Computed values

* GeSi3 (space group P-4m2), interstitial P, an ordered alloy: r²SCAN minimum P–Si interatomic distance in charge state +1 2.22 angstrom, minimum P–Si interatomic distance in charge state 0 2.17 angstrom, minimum P–Si interatomic distance in charge state -1 2.15 angstrom
* alpha-Si3N4, point defect P_i: DD-RSH-CAM minimum P–Si interatomic distance in charge state -5 2.19 angstrom
* Si2ON2 (space group Cmc21), P on N's site: DD-RSH-CAM (remark: this charge state isn't settled) minimum P–Si interatomic distance in charge state -3 2.09 angstrom, off-center distance of the P dopant, charge state -3 2.28 angstrom